DFT results

cubic ordered Mg0.25Zn0.75Se in No. 215, Fe_i defect, ordered alloy by HSE06 (remark: a lower state may be missing; a further charge may be stable; this method missed its lab check) => highest stable charge q 2 e, lowest stable charge state q 0.00 e
transition state of the gas-phase ligand exchange SiH2(CH2CH3)(N(CH3)2) + Zn(C2H5)2 → SiH(CH2CH3)2(N(CH3)2) + ZnH(C2H5), on the S = 0 spin surface by ωB97X-D3(BJ) => magnitude of the imaginary vibrational frequency 249 cm-1, length of the additional Si-Zn bond between the two reactants 2.45 Å, Si–Zn Mayer BO (additional inter-reactant bond) 0.23, length of the additional N-Zn bond between the two reactants 2.12 Å, N–Zn Mayer BO (additional inter-reactant bond) 0.35, Hirshfeld group charge Q of the atoms originating from the first reactant -0.05 e